Simulation summary

* tetragonal GaIn2Sc2La (I4/mmm): DFT-LDA density of states within about 0.4 eV of the Fermi energy 0.699 states/eV per atom
* AlB2-type NbB2: rVV10 density of states within about 0.4 eV of the Fermi energy 0.359 states/eV per atom
* tetragonal ordered Zn0.5Cd0.5O (P4/mmm): DFT-LDA density of states within about 0.4 eV of the Fermi energy 0.133 states/eV per atom, ZnO–CdO mixing energy (Fm-3m endmembers as reference) 117.9 meV/atom
* HfNb2O4 (I41/amd): rVV10 density of states within about 0.4 eV of the Fermi energy 0.305 states/eV per atom
* monoclinic Al4Nb3Ti (Pm): DFT (r2SCAN) density of states within about 0.4 eV of the Fermi energy 0.580 states/eV per atom, maximum phonon frequency at Γ (simulation cell) 358.7 cm⁻¹, TiAl–NbAl mixing energy (Pnma endmembers as reference) -2.401 meV/atom
* monoclinic ordered Hf3Ta0.5Nb0.5Al2 (C2/m): r2SCAN+SOC density of states within about 0.4 eV of the Fermi energy 0.749 states/eV per atom
* orthorhombic Pt5PdAg2 (Amm2): hybrid DFT (HSE06) density of states within about 0.4 eV of the Fermi energy 0.699 states/eV per atom, maximum phonon frequency at Γ (simulation cell) 207.9 cm⁻¹, Ag3Pt5–Pd3Pt5 mixing energy (Amm2 endmembers as reference) -8.488 meV/atom
* orthorhombic V2TiSiC4 (Pmm2): r2SCAN+rVV10 density of states within about 0.4 eV of the Fermi energy 0.434 states/eV per atom, TiSi3C4–TiV3C4 mixing energy (Pmm2 endmembers as reference) 78.48 meV/atom
* orthorhombic NiLaGe3 (Fmm2): DFT (r2SCAN) density of states within about 0.4 eV of the Fermi energy 0.254 states/eV per atom
* tetragonal Ga2Mg6Sr (P4/mmm): BLYP density of states within about 0.4 eV of the Fermi energy 0.407 states/eV per atom
* monoclinic ordered Fe2Pt2Al0.5Ga0.5 (P2/m): PBEsol+SOC density of states within about 0.4 eV of the Fermi energy 0.787 states/eV per atom, maximum local spin moment 2.614 Bohr magnetons, largest single-atom μ_orb (magnitude) 0.044 Bohr magnetons, Fe2Pt2Al–Fe2Pt2Ga mixing energy (C2/m endmembers as reference) -1.224 meV/atom
* orthorhombic Zn4AuCuLa2Ge2 (Amm2): DFT (PBEsol) density of states within about 0.4 eV of the Fermi energy 0.400 states/eV per atom
* Ag8InSn3 (Imm2): r2SCAN+SOC density of states within about 0.4 eV of the Fermi energy 0.230 states/eV per atom
* monoclinic IrNi7Ta4 (C2/m): DFT (r2SCAN) density of states within about 0.4 eV of the Fermi energy 0.938 states/eV per atom, maximum phonon frequency at Γ (simulation cell) 249.3 cm⁻¹, TaIr2–TaNi2 mixing energy (Cmmm endmembers as reference) -17.80 meV/atom
* tetragonal ordered Mg2.5Cd0.5Zn2Sn (I4/mmm), +0.8% biaxial strain in the (001) plane: DFT (PBEsol) density of states within about 0.4 eV of the Fermi energy 0.344 states/eV per atom, ΔE vs. the undeformed cell 0.412 meV/atom, mean in-plane stress (negative in compression) 0.340 GPa
* monoclinic TaSeS (P2/m): SCAN+rVV10 density of states within about 0.4 eV of the Fermi energy 0.442 states/eV per atom
* HfVN2 (P-6): LDA (VWN) density of states within about 0.4 eV of the Fermi energy 0.626 states/eV per atom
* orthorhombic Zn2Pd3CdMg2 (Immm): DFT (r2SCAN) density of states within about 0.4 eV of the Fermi energy 0.244 states/eV per atom, maximum phonon frequency at Γ (simulation cell) 266.5 cm⁻¹, Mg3Pd3Zn2–Cd3Pd3Zn2 mixing energy (Immm endmembers as reference) -17.51 meV/atom
* cubic NiCo3Si8 (Pm-3m): DFT (PBEsol) density of states within about 0.4 eV of the Fermi energy 0.293 states/eV per atom
* rhombohedral Ga7P3Bi3Sb (R3m): WC density of states within about 0.4 eV of the Fermi energy 0.119 states/eV per atom
* rhombohedral Nb5TiN6 (R32): SCAN density of states within about 0.4 eV of the Fermi energy 0.328 states/eV per atom
* Pt4AlGa3Ge4 (P-43m): AM05 density of states within about 0.4 eV of the Fermi energy 0.309 states/eV per atom, PtAlGe–PtGaGe mixing energy (F-43m endmembers as reference) 0.280 meV/atom
* tetragonal AuCu3Ag4Sb4 (I-42m): DFT (r2SCAN) density of states within about 0.4 eV of the Fermi energy 0.306 states/eV per atom, maximum phonon frequency at Γ (simulation cell) 166.9 cm⁻¹, AgCuSb–AgAuSb mixing energy (P4/nmm endmembers as reference) 4.996 meV/atom
* cubic YLa3O (Pm-3m): DFT (PBEsol) density of states within about 0.4 eV of the Fermi energy 0.977 states/eV per atom, Voigt–Reuss–Hill shear modulus 32.86 GPa, aggregate Young's modulus Y (VRH) 82.77 GPa, single-crystal elastic constant C11 90.72 GPa, single-crystal elastic constant C12 40.61 GPa, single-crystal elastic constant C44 39.40 GPa